Simulation summary

* Sb2 Te3, struck Te lattice atom, tetradymite structure, PKA bonded to 6 Sb, 140-atom supercell at 0 K, r2SCAN+rVV10 lattice constants, recoil direction [0.61 -1 0.39 -0.08], 37° off the nearest bond direction, impact parameter 1.6 Å to the Te atom 4.0 Å ahead, single trajectory at a PKA energy of 20.6 eV: r2SCAN molecular dynamics time of the highest potential energy 299.6 fs, distance of the struck atom from its site (at the highest potential energy) 4.15 Å, closest Sb-Sb approach in the cell 2.71 Å, closest Sb-Te approach in the cell 2.23 Å, closest Te-Te approach in the cell 2.30 Å